Rh (Fm-3m), cleavage through a sheet of Ge on Rh sites in the (111) plane, 4.0 Ge per nm² or 1 per 4 primitive cells of the plane, neutral cell, cut between atomic planes 2.19 Å apart
functional: PBEsol on rescaled r2SCAN geometries
remark: the same calculation in r2SCAN missed its lab check
segregation energy per Ge atom from the bulk to the relaxed fracture surface (negative for an embrittler): -0.87 eV
relative change in relaxed cleavage energy compared with the pristine crystal: -11.4 %